Calculated properties

Q: What does r2SCAN+rVV10 give for antipolar orthorhombic (Pbca) ZrO2 with Y on 12.5% of the cation sites and compensating vacancies on 3.12% of the O sites (clamped to the polar phase's (111) plane at 0% biaxial strain, in its own lowest orientation, one quasi-random Zr28Y4O62 cell)?
A: The volume per cation site is 34.43 Å³ and the mean in-plane stress (positive if tensile) is -0.3 GPa.

Q: What does r2SCAN+rVV10 give for the noncentrosymmetric orthorhombic Pca2₁ polymorph of ZrO2 (clamped to the polar phase's (101) plane at +1% biaxial strain, in its own lowest orientation)?
A: The volume per cation site is 34.30 Å³ and the mean in-plane stress (positive if tensile) is 3.5 GPa.

Task: estimate the r2SCAN+rVV10 result for ZrO2 (polar orthorhombic, No. 29) doped with Sr and Ta on 6.25% and 12.5% of the cation sites respectively (stress-free, one quasi-random Zr26Ta4Sr2O64 cell).
Answer: volume per cation site 34.27 Å³ and mean polar displacement of the anions from their fluorite sites 0.255 Å

Q: What does r2SCAN+rVV10 give for gallium and lutetium co-doped zinc blende AlN, 4.17 at.% Ga and 4.17 at.% Lu on the cation sublattice (stress-free, one quasi-random Al44Ga2Lu2N48 cell)?
A: The volume per cation site is 21.31 Å³.

Q: What does r2SCAN+rVV10 give for ZrO2 (polar orthorhombic, No. 29) doped with Y and Mo on 6.25% and 3.12% of the cation sites respectively (stress-free, one quasi-random Zr29Y2MoO64 cell, uniform polarization reversal through the tetragonal structure)?
A: The volume per cation site (at the transition state) is 34.33 Å³ and the theoretical band gap (at the transition state) is 2.47 eV.

Q: What does r2SCAN+rVV10 give for wurtzite-type Al0.75Sc0.25N containing Zr at 6.25% of cation sites and charge-balancing cation vacancies at 2.08% of cation sites ((0001) film at -1% biaxial strain, one quasi-random Al32Sc12Zr3N48 cell, uniform polarization reversal through the layered hexagonal structure)?
A: The volume per cation site (at the transition state) is 20.77 Å³, the c/a ratio (at the transition state) is 1.406 and the theoretical band gap (at the transition state) is 1.94 eV.

Q: What does r2SCAN+rVV10 give for antipolar orthorhombic (Pbca) HfO2 with Y on 12.5% of the cation sites and compensating vacancies on 3.12% of the O sites, with the dopants filling adjacent cation planes in turn, normal to the polar phase's b axis (stress-free, Hf28Y4O62 cell)?
A: The volume per cation site is 33.73 Å³.

Q: What does r2SCAN+rVV10 give for wurtzite-type ZnO with cadmium substituted on 25% of the cation sites ((0001) film at -3% biaxial strain, one quasi-random Zn36Cd12O48 cell, uniform polarization reversal through the layered hexagonal structure)?
A: The volume per cation site (at the transition state) is 25.11 Å³, the c/a ratio (at the transition state) is 1.737 and the theoretical band gap (at the transition state) is 0.80 eV.

Task: estimate the r2SCAN+rVV10 result for antipolar orthorhombic Pbca Hf0.5Zr0.5O2 (clamped to the polar phase's (011) plane at -2% biaxial strain, in its own lowest orientation, one quasi-random Hf16Zr16O64 cell).
Answer: volume per cation site 32.62 Å³ and mean in-plane stress (positive if tensile) -7.8 GPa

Task: estimate the r2SCAN+rVV10 result for ZrO2 (polar orthorhombic, No. 29) doped with Ca and Nb on 6.25% and 12.5% of the cation sites respectively (stress-free, one quasi-random Zr26Nb4Ca2O64 cell).
Answer: volume per cation site 33.90 Å³ and mean polar displacement of the anions from their fluorite sites 0.269 Å

Task: estimate the r2SCAN+rVV10 result for vacancy-compensated Er-doped Pca2₁ ZrO2, Er on 6.25% of cation sites and vacancies on 1.56% of O sites ((001) film at 0% biaxial strain, one quasi-random Zr30Er2O63 cell, lowest unconstrained path found for polarization reversal in 32 formula units) (remark: 4f levels left out).
Answer: volume per cation site (at the transition state) 34.25 Å³ and theoretical band gap (at the transition state) 4.17 eV

Task: estimate the r2SCAN+rVV10 result for HfO2, tetragonal, S.G. P42/nmc, cation sites 6.25% Mg and 6.25% Mo (stress-free, one quasi-random Hf28Mg2Mo2O64 cell) (remark: the tetragonal cell is distorted, and is tetragonal only on average).
Answer: volume per cation site 33.01 Å³

Q: What does r2SCAN+rVV10 give for cation–anion codoped Pca2₁ Hf0.5Zr0.5O2 (Al on 3.12% of cation sites, H on 1.56% of anion sites) (stress-free, one quasi-random Zr16Hf15AlO63H cell)?
A: The volume per cation site is 33.27 Å³ and the mean polar displacement of the anions from their fluorite sites is 0.277 Å.

Task: estimate the r2SCAN+rVV10 result for vacancy-compensated Gd-doped Pca2₁ HfO2, Gd on 6.25% of cation sites and vacancies on 1.56% of O sites ((111) film at +1% biaxial strain, one quasi-random Hf30Gd2O63 cell, uniform polarization reversal through the tetragonal structure) (remark: 4f levels left out).
Answer: volume per cation site (at the transition state) 33.73 Å³ and theoretical band gap (at the transition state) 4.11 eV

Task: estimate the r2SCAN+rVV10 result for wurtzite-type ZnO with beryllium substituted on 8.33% of the cation sites ((0001) film at -2% biaxial strain, one quasi-random Zn44Be4O48 cell, lowest unconstrained path found for polarization reversal in 48 formula units).
Answer: volume per cation site (at the transition state) 22.46 Å³, c/a ratio (at the transition state) 1.717 and theoretical band gap (at the transition state) 1.40 eV

Task: estimate the r2SCAN+rVV10 result for wurtzite GaN alloyed with Zn and Hf at 8.33% and 8.33% of the cation sites, respectively ((0001) film at +2% biaxial strain, one quasi-random Ga40Zn4Hf4N48 cell).
Answer: volume per cation site 23.93 Å³, c/a ratio 1.560, mean internal parameter u 0.3860 and mean in-plane stress (positive if tensile) 7.4 GPa

Task: estimate the r2SCAN+rVV10 result for polar orthorhombic (Pca21) HfO2 with Al on 12.5% of the cation sites and compensating vacancies on 3.12% of the O sites (clamped to the polar phase's (001) plane at 0% biaxial strain, in its own lowest orientation, one quasi-random Hf28Al4O62 cell).
Answer: volume per cation site 32.79 Å³ and mean in-plane stress (positive if tensile) 0.1 GPa

Q: What does r2SCAN+rVV10 give for B3 (zinc blende) Al0.75Sc0.25N substitutionally doped with 2.08 cation% Si and 2.08 anion% C (stress-free, one quasi-random Al35Sc12SiCN47 cell)?
A: The volume per cation site is 22.62 Å³.

Task: estimate the r2SCAN+rVV10 result for (Ca, Ge) co-doped layered hexagonal GaN with 4.17% Ca and 4.17% Ge on the cation sites, layers held flat (stress-free, one quasi-random Ga44Ca2Ge2N48 cell).
Answer: volume per cation site 22.47 Å³ and c/a ratio 1.403

Task: estimate the r2SCAN+rVV10 result for HfO2 (polar orthorhombic, No. 29) doped with Sc and V on 3.12% and 3.12% of the cation sites respectively (stress-free, one quasi-random Hf30ScVO64 cell).
Answer: volume per cation site 33.07 Å³ and mean polar displacement of the anions from their fluorite sites 0.270 Å

Task: estimate the r2SCAN+rVV10 result for Hf0.75Zr0.25O2 in the tetragonal P42/nmc structure with Ga replacing 12.5% of the cations, charge-balanced by vacancies on 3.12% of the O sites (stress-free, one quasi-random Hf21Zr7Ga4O62 cell) (remark: the tetragonal cell is distorted, and is tetragonal only on average).
Answer: volume per cation site 32.71 Å³

Q: What does r2SCAN+rVV10 give for anion-doped polar o-Hf0.5Zr0.5O2 with 3.12% of the anion sites occupied by N and 1.56% of the O sites vacant as charge compensation ((001) film at 0% biaxial strain, one quasi-random Hf16Zr16O61N2 cell, lowest unconstrained path found for polarization reversal in 32 formula units)?
A: The volume per cation site (at the transition state) is 33.63 Å³ and the theoretical band gap (at the transition state) is 3.53 eV.

Task: estimate the r2SCAN+rVV10 result for vacancy-compensated La-doped Pca2₁ ZrO2, La on 12.5% of cation sites and vacancies on 3.12% of O sites (clamped to the polar phase's (001) plane at 0% biaxial strain, in its own lowest orientation, one quasi-random Zr28La4O62 cell) (remark: the best-oriented polar phase is strongly distorted).
Answer: volume per cation site 35.21 Å³ and mean in-plane stress (positive if tensile) 0.0 GPa

Q: What does r2SCAN+rVV10 give for polar orthorhombic (Pca21) Hf0.5Zr0.5O2 with Ba on 3.12% of the cation sites and compensating vacancies on 1.56% of the O sites (clamped to the polar phase's (111) plane at +3% biaxial strain, in its own lowest orientation, one quasi-random Zr16Hf15BaO63 cell)?
A: The volume per cation site is 34.99 Å³ and the mean in-plane stress (positive if tensile) is 8.2 GPa.

Q: What does r2SCAN+rVV10 give for wurtzite AlN alloyed with Mg and W at 12.5% and 4.17% of the cation sites, respectively (stress-free, one quasi-random Al40Mg6W2N48 cell, lowest unconstrained path found for polarization reversal in 48 formula units)?
A: The volume per cation site (at the transition state) is 21.95 Å³, the c/a ratio (at the transition state) is 1.599 and the theoretical band gap (at the transition state) is 1.56 eV.

Q: What does r2SCAN+rVV10 give for (Zn, Hf) co-doped layered hexagonal AlN with 8.33% Zn and 8.33% Hf on the cation sites, layers held flat (clamped to the wurtzite phase's (0001) plane at -3% biaxial strain, one quasi-random Al40Zn4Hf4N48 cell)?
A: The volume per cation site is 19.43 Å³, the c/a ratio is 1.556 and the mean in-plane stress (positive if tensile) is -48.6 GPa.

Task: estimate the r2SCAN+rVV10 result for Sr-doped, O-deficient Pca2_1 HfO2 with Sr on 3.12% of cation sites and O vacancies on 1.56% (charge-compensating) plus 1.56% (uncompensated) of the O sites (stress-free, one quasi-random Hf31SrO62 cell, uniform polarization reversal with the polar and spacer layers swapping roles) (remark: another path to the same state is lower).
Answer: volume per cation site (at the transition state) 35.23 Å³ and theoretical band gap (at the transition state) 1.80 eV

Task: estimate the r2SCAN+rVV10 result for zb-ZnS:Mg with Mg on 16.7% of cation sites (stress-free, one quasi-random Zn40Mg8S48 cell).
Answer: volume per cation site 39.70 Å³

Task: estimate the r2SCAN+rVV10 result for wurtzite GaN alloyed with Sr and Zr at 4.17% and 4.17% of the cation sites, respectively (stress-free, one quasi-random Ga44Sr2Zr2N48 cell, uniform polarization reversal through the layered hexagonal structure).
Answer: volume per cation site (at the transition state) 23.09 Å³, c/a ratio (at the transition state) 1.405 and theoretical band gap (at the transition state) 1.74 eV

Task: estimate the r2SCAN+rVV10 result for wurtzite-type ZnO containing Sc at 8.33% of cation sites and charge-balancing cation vacancies at 4.17% of cation sites (stress-free, one quasi-random Zn42Sc4O48 cell, lowest unconstrained path found for polarization reversal in 48 formula units).
Answer: volume per cation site (at the transition state) 24.01 Å³, c/a ratio (at the transition state) 1.568 and theoretical band gap (at the transition state) 1.54 eV

Q: What does r2SCAN+rVV10 give for vacancy-compensated Gd-doped Pca2₁ Hf0.25Zr0.75O2, Gd on 6.25% of cation sites and vacancies on 1.56% of O sites (stress-free, one quasi-random Zr23Hf7Gd2O63 cell, lowest unconstrained path found for polarization reversal in 32 formula units) (remark: 4f levels left out)?
A: The volume per cation site (at the transition state) is 34.18 Å³ and the theoretical band gap (at the transition state) is 4.11 eV.

Task: estimate the r2SCAN+rVV10 result for ZrO2 (polar orthorhombic, No. 29) doped with La and W on 12.5% and 6.25% of the cation sites respectively (stress-free, one quasi-random Zr26La4W2O64 cell, lowest unconstrained path found for polarization reversal in 32 formula units).
Answer: volume per cation site (at the transition state) 35.74 Å³ and theoretical band gap (at the transition state) 2.91 eV